Computed values

Co3Pt [I4/mmm] | DFT-r2SCAN | largest atomic moment: 2.11 μB | magnetisation: 1.49 T | size of the spin polarisation at Fermi level: 71 % | lead of parallel spins over the best other order: 141 meV per magnetic atom; vs measured: Co3Pt (phase not stated): saturation magnetisation 1.382 T
Ti4CoBi2 [#140] | DFT-r2SCAN | volume: 19 Å³/atom
GdTaO4 [#13] | DFT-r2SCAN | bulk modulus: 159 GPa
LiScZr2Se6 [#162] | r2SCAN with spin-orbit coupling | split-off energy of the valence edge in r2SCAN: 0.449 eV | spin splitting at the valence edge in r2SCAN: 0.000 meV | Rashba coefficient of the valence edge in r2SCAN: 0.00 eV Å | spin splitting at the conduction edge in r2SCAN: 0.000 meV | Rashba coefficient of the conduction edge in r2SCAN: 0.00 eV Å